{"formula": "RbAuSe", "sg": "Cmcm", "case": "Ba atom occupying a Rb lattice site, in the growth environment that most promotes this defect", "xc": "r2SCAN+rVV10 with HSE06 band edges", "E_f(q = +1, E_F = E_VBM) [eV]": 0.01, "E_f(q = -1, E_F = E_VBM) [eV]": 4.53}
{"formula": "brannerite-type ZnV2O6", "case": "Zn-on-vanadium antisite defect", "xc": "r2SCAN with HSE06 band edges", "remark": "further charges may be stable", "full width at half maximum of the emission band at 300 K for hole capture at charge -3 [eV]": 0.49}
{"formula": "Bi3In4S10", "sg": "P-1", "case": "H interstitial", "xc": "hybrid DFT (HSE06)", "trap level E_t − E_v (−/+) [eV]": 1.37, "trap depth E_c − E_t (−/+) [eV]": 0.20}
{"formula": "BaAuSbTe3(11-1) surface", "sg": "P21/m", "case": "outermost layer Te, subsurface Ba, from the bulk band edges", "xc": "r2SCAN+rVV10", "electron affinity χ [eV]": 3.52}